Cu2NiO3 in C2
functional: r2SCAN
largest atomic moment: 1.53 μB
magnetisation: 0.00 T

Cr4O5(OH)3 in Cm
functional: r2SCAN+U
largest atomic moment: 2.35 μB
magnetisation: 1.05 T
size of the spin polarisation at Fermi level: 100 %
lead of parallel spins over the best other order: 7 meV per magnetic atom

Al$_4$GaCo$_4$Mn in R-3m
functional: r2SCAN
largest atomic moment: 3.11 μB
magnetisation: 0.09 T
size of the spin polarisation at Fermi level: 33 %
lead of parallel spins over the best other order: 6 meV per magnetic atom

Ti2TaSn in P42/mmc
functional: PBE
largest atomic moment: 0.10 μB
magnetisation: 0.05 T
size of the spin polarisation at Fermi level: 1 %
lead of parallel spins over the best other order: 0.0 meV per magnetic atom

Mo$_2$MnO$_7$ in P-6m2
functional: r2SCAN
largest atomic moment: 4.16 μB
magnetisation: 0.00 T
lead of parallel spins over the best other order: -4.2 meV per magnetic atom

MnTl$_2$F$_6$ in F-43m
functional: r2SCAN+U
largest atomic moment: 4.16 μB
magnetisation: 0.00 T
lead of parallel spins over the best other order: -34 meV per magnetic atom

YMn2PdO6 in Cmmm
functional: r2SCAN+U
largest atomic moment: 3.27 μB
magnetisation: 0.72 T
size of the spin polarisation at Fermi level: 100 %
lead of parallel spins over the best other order: 26 meV per magnetic atom

Ti$_2$AcLaO$_6$ in Imm2
functional: r2SCAN
remark: the magnetic order is undecided
largest atomic moment: 0.63 μB
magnetisation: 0.18 T
size of the spin polarisation at Fermi level: 98 %
lead of parallel spins over the best other order: 4 meV per magnetic atom

Fe$_3$Li$_5$F$_{12}$ in P1
functional: r2SCAN+U
remark: the magnetic order is undecided
largest atomic moment: 4.06 μB
magnetisation: 0.29 T
lead of parallel spins over the best other order: -20 meV per magnetic atom

TiMnRbO$_4$ in C2/m
functional: r2SCAN+U+rVV10
largest atomic moment: 3.32 μB
magnetisation: 0.00 T
lead of parallel spins over the best other order: -26.5 meV per magnetic atom

TlMn2CrO6 in Cmcm
functional: r2SCAN+rVV10
remark: the magnetic order is undecided
largest atomic moment: 2.48 μB
magnetisation: 0.00 T
lead of parallel spins over the best other order: -16 meV per magnetic atom

CrBeCl$_4$ in P4$_2$/mcm
functional: r2SCAN+U
largest atomic moment: 3.41 μB
magnetisation: 0.00 T
lead of parallel spins over the best other order: -1 meV per magnetic atom

cobalt pyroarsenate in Cm
functional: r2SCAN+U
largest atomic moment: 2.61 μB
magnetisation: 0.00 T
lead of parallel spins over the best other order: -9 meV per magnetic atom

GaHgPt$_4$Mn$_2$ in Cmmm
functional: PBE
largest atomic moment: 3.78 μB
magnetisation: 0.00 T
size of the spin polarisation at Fermi level: 0.0 %
lead of parallel spins over the best other order: -120 meV per magnetic atom

CoTlF$_6$ in P-1
functional: HSE06
largest atomic moment: 3.19 μB
magnetisation: 0.00 T
lead of parallel spins over the best other order: -8 meV per magnetic atom

FeMgF$_6$ in P4$_2$nm
functional: r2SCAN+U
largest atomic moment: 3.34 μB
lead of parallel spins over the best other order: -1.1 meV per magnetic atom

CrPdKF$_6$ in R-3m
functional: r2SCAN+U
largest atomic moment: 2.44 μB
magnetisation: 0.43 T

MoMnP2 in P63/mmc
functional: r2SCAN
largest atomic moment: 2.70 μB
magnetisation: 0.00 T
size of the spin polarisation at Fermi level: 0.0 %
lead of parallel spins over the best other order: -33 meV per magnetic atom

Cr$_3$CsS$_3$ in P6$_3$/m
functional: r2SCAN
largest atomic moment: 3.07 μB
magnetisation: 0.00 T

Pd$_3$LaSi$_2$ in Imma
functional: r2SCAN
largest atomic moment: 0.10 μB
magnetisation: 0.03 T
size of the spin polarisation at Fermi level: 0.0 %
lead of parallel spins over the best other order: 10 meV per magnetic atom

FeMnLu$_2$O$_6$ in P2$_1$/c
functional: r2SCAN
largest atomic moment: 3.82 μB
magnetisation: 0.43 T
lead of parallel spins over the best other order: -107.2 meV per magnetic atom

Mn$_4$KAsSe$_3$ in Amm2
functional: r2SCAN+rVV10
largest atomic moment: 3.98 μB
magnetisation: 0.00 T
lead of parallel spins over the best other order: -458.6 meV per magnetic atom

potassium manganese chloride in Pnma
functional: PBE
largest atomic moment: 4.29 μB
magnetisation: 0.00 T
lead of parallel spins over the best other order: -91 meV per magnetic atom
measured: ordered moment 3.78 μB (β, for Mn, spiral magnetic structure)

Tl$_4$GdSbTe$_2$ in I4/mcm
functional: r2SCAN
largest atomic moment: 7.06 μB
magnetisation: 0.00 T
size of the spin polarisation at Fermi level: 0.0 %
lead of parallel spins over the best other order: -7.9 meV per magnetic atom